Ba1 Ni4 Si4 Sr3 (I4mm, No. 107) | GGA-PBEsol | volume 23.2 Å³/atom